We ran r²SCAN on manganese incorporated on the tin sublattice in ordered Sn₀.₅Ge₀.₅ (space group P3m1) (1 in 18) (remark: doubtful) and found that its substitution energy is 0.8 eV.
We ran SevenNet-l3i5+D3(BJ) (machine-learned potential) on sulfur incorporated on the selenium sublattice (site 4 of 4) in ordered In₀.₇₅Ga₀.₂₅Se (space group P3m1) (1 in 16) and found that its substitution energy is -0.3 eV.
When antimony incorporated on the arsenic sublattice in ZB gallium monoarsenide (1 in 16) is calculated with PET-OMat-S (machine-learned potential), the substitution energy is 0.5 eV.
We ran PET-OMAD-S (machine-learned potential) on sulfur incorporated on the antimony sublattice (next to 3 Al and 1 In) in ordered In₀.₅Al₀.₅Sb (space group R3m) (1 in 14) and found that its substitution energy is -0.5 eV.
When carbon incorporated on the nitrogen sublattice (next to 3 Al and 1 In) in ordered In₀.₅Al₀.₅N (space group P3m1) (1 in 18) is calculated with LAK (remark: doubtful: it includes the strain energy of another functional's geometry), the substitution energy is 4.0 eV.
We ran PBE on thallium incorporated on the cadmium sublattice in pyrochlore cadmium pyrotantalate (1 in 8) (remark: doubtful: it includes the strain energy of another functional's geometry) and found that its substitution energy is 1.2 eV.
We ran r²SCAN on boron incorporated on the nitrogen sublattice (site 1 of 3) in ordered Zr₀.₂Ti₀.₈N (space group R3̄m) (1 in 20) and found that its substitution energy is 2.5 eV.
We ran PW91 on sulfur incorporated on the nitrogen sublattice (next to 1 Ge and 2 Si) in ordered Ge₀.₅Si₂.₅N₄ (space group I4̄) (1 in 16) (remark: doubtful: it includes the strain energy of another functional's geometry) and found that its substitution energy is 4.5 eV.
When S substituting for As (site 1 of 3) in Ga2PAs (space group Pm) (1 in 6) is calculated with PET-MAD-S 1.6+D3(BJ) (machine-learned potential), the substitution energy is -0.3 eV.
We ran PET-OMAD-S (machine-learned potential) on indium incorporated on the tungsten sublattice in IrO₄W (space group Cmmm) (1 in 4) and found that its substitution energy is 1.0 eV.
When Ga substituting for Si (next to 6 Co, 1 Rh and 6 Si) in RhCo3Si4 (space group R3) (1 in 16) is calculated with MACE-MPA-0 (machine-learned potential), the substitution energy is 0.5 eV.
When selenium incorporated on the sulfur sublattice in strontium sulphite (space group P2₁/m) (1 in 6) is calculated with r²SCAN (remark: doubtful: it includes the strain energy of another functional's geometry), the substitution energy is 1.6 eV.
We ran PBE on aluminum incorporated on the germanium sublattice in GST-124 (space group R3m) (1 in 4) (remark: doubtful: it includes the strain energy of another functional's geometry) and found that its substitution energy is -0.2 eV.
When Sn substituting for As in Rh2As (space group Fm-3m) (1 in 8) is calculated with PBEsol, the substitution energy is 1.1 eV.
We ran PBEsol on nitrogen incorporated on the sulfur sublattice in PtSSn (space group P2₁3) (1 in 8) and found that its substitution energy is 3.4 eV.
We ran r²SCAN on antimony incorporated on the rhenium sublattice in MoReS₂Te₂ (space group Imm2) (1 in 4) and found that its substitution energy is 1.9 eV.